Computed values

O vacancy near the o-Hf0.5Zr0.5O2(100)/a-SiO2 interface, interface 1 + 0.7 Å into o-Hf0.5Zr0.5O2, 1 hafnium + 1 zirconium neighbours by TASK (remark: one site in one model; the same calculation in HSE06 missed its lab check) => trap energy above the o-Hf0.5Zr0.5O2 valence band maximum, +2/+1 transition 3.89 eV, trap energy above the o-Hf0.5Zr0.5O2 valence band maximum, +1/0 transition 4.46 eV